DFT results

α-cristobalite SiO2(101) with 4.9 single silanols per nm², band of the Si-O stretch of OH bonded to Si (mixed with the bend of OH bonded to Si; the lower in wavenumber of 2 such; one mode per cell) at the reacting site after the step O-MoCl4* + BEt3 → O-MoEtCl3* + BEt2Cl (earlier: MoCl5 binds at O-H and loses Cl as HCl), 1.6 nm² cell by r2SCAN+rVV10 (remark: not checked against measurements; the product may have lower forms) -> IR band intensity per simulation cell (electric field along the surface normal) 10 km/mol